When the 121Sb Mössbauer spectrum of Tl2HfSb2O6 (C2/m) is calculated with r²SCAN+rVV10, the isomer shift against InSb (Sb) is -0.74 mm/s, the quadrupole coupling (Sb) is 12.15 mm/s, the field gradient Vzz (Sb) is -27.7 ×10²¹ V/m² and the field gradient's asymmetry (Sb) is 0.18.
When Hg3In2Se5S (R3, No. 146) is calculated with r²SCAN+rVV10, the band centre from the valence band top (filled shells, Se 4p) is -2.40 eV, the electrons per atom (filled shells, S 3p) is 4.9 and the band centre from the valence band top (filled shells, S 3p) is -2.55 eV.
We ran r2SCAN on Ra4GdIr3O12 (R-3m) and found that its sizes of spin moments (with spin-orbit coupling, Gd) is 6.79 μB.
We ran r²SCAN+rVV10 on barium cerium selenide (Ba2Ce3Se8) (C2/m, No. 12) and found that its calculated band gap is 1.09 eV.